{"compound": "Mo", "space_group": "No. 229", "method": "TPSS", "DOS within ~0.4 eV of E_F [states/eV per atom]": 0.683}
{"compound": "Ca2Ru3O8", "space_group": "No. 1", "system": "Ir on the Ru site (Ir_Ru) (site 2 of 3), 1 of 6 replaced", "method": "PBEsol", "remark": "doubtful: the moment doesn't fit the electron count, so bands are partly filled on this k-mesh", "DOS within ~0.4 eV of E_F [states/eV per atom]": 0.520, "spin polarisation of the electronic states near the Fermi level [%]": -2.79, "total magnetization of the cell [μB]": 1.156, "maximum atom-resolved spin moment [μB]": 0.733}
{"compound": "Hf10VSnSb4", "space_group": "No. 5", "system": "W on the Hf site (W_Hf) (6-fold site), 1 of 20 replaced", "method": "r2SCAN+SOC", "DOS within ~0.4 eV of E_F [states/eV per atom]": 0.700}
{"compound": "Cu", "space_group": "Fm-3m", "system": "V substituting for Cu, 6.25% V", "method": "r2SCAN", "DOS within ~0.4 eV of E_F [states/eV per atom]": 0.377, "spin polarisation of the electronic states near the Fermi level [%]": 10.12, "total magnetization of the cell [μB]": 2.936, "maximum atom-resolved spin moment [μB]": 2.097}
{"compound": "Nb2Ni9Cu", "space_group": "P4/mmm", "method": "rMS-RPBEl", "DOS within ~0.4 eV of E_F [states/eV per atom]": 0.704}
{"compound": "Y8GaSb3Te4", "space_group": "No. 166", "system": "neutral Ga-on-Sb antisite defect (Ga_Sb), 32-atom simulation cell", "method": "r2SCAN", "DOS within ~0.4 eV of E_F [states/eV per atom]": 0.276}
{"compound": "ordered W0.6875Mo0.3125", "space_group": "No. 6", "system": "neutral missing W atom (v_W) (site 3 of 8), 32-atom simulation cell", "method": "PBEsol", "DOS within ~0.4 eV of E_F [states/eV per atom]": 0.514}
{"compound": "LaYRh4Si4", "space_group": "P4/mmm", "system": "neutral Y vacancy, 40-atom cell", "method": "r2SCAN-L", "DOS within ~0.4 eV of E_F [states/eV per atom]": 0.466}
{"compound": "Pd5Au2Ag", "space_group": "No. 55", "method": "r2SCAN+SOC", "DOS within ~0.4 eV of E_F [states/eV per atom]": 1.016}
{"compound": "Ti2Ag3", "space_group": "No. 139", "method": "PBEsol", "DOS within ~0.4 eV of E_F [states/eV per atom]": 0.989, "spin polarisation of the electronic states near the Fermi level [%]": 6.15, "maximum atom-resolved spin moment [μB]": 0.482}
{"compound": "HfAgGe2", "space_group": "No. 129", "system": "Sn on the Ge site (Sn_Ge) (next to 4 Ge and 4 Hf), 1 of 16 replaced", "method": "r2SCAN", "DOS within ~0.4 eV of E_F [states/eV per atom]": 0.372}
{"compound": "ordered Sn0.25Ge0.75", "space_group": "No. 2", "system": "Pb on the Sn site (Pb_Sn) (next to 2 Ge and 2 Sn), 1 of 8 replaced", "method": "r2SCAN", "DOS within ~0.4 eV of E_F [states/eV per atom]": 0.069}
{"compound": "RuCo6Zn", "space_group": "P4/mmm", "method": "PBEsol", "remark": "doubtful", "DOS within ~0.4 eV of E_F [states/eV per atom]": 1.576}
{"compound": "ordered W0.5Mo0.5Ni", "space_group": "No. 123", "system": "Nb on the W site (Nb_W), 1 of 8 replaced", "method": "PBEsol", "DOS within ~0.4 eV of E_F [states/eV per atom]": 0.936}
{"compound": "MnB", "space_group": "Cmcm", "system": "Be substituting for Mn, 1 in 12", "method": "r2SCAN+rVV10", "DOS within ~0.4 eV of E_F [states/eV per atom]": 0.358, "spin polarisation of the electronic states near the Fermi level [%]": 0.74, "total magnetization of the cell [μB]": 22.35, "maximum atom-resolved spin moment [μB]": 2.272}
{"compound": "Sc3ZrSb2", "space_group": "No. 115", "system": "neutral Sb-on-Sc antisite defect (Sb_Sc) (5-fold site), 24-atom simulation cell", "method": "PBEsol", "DOS within ~0.4 eV of E_F [states/eV per atom]": 0.883}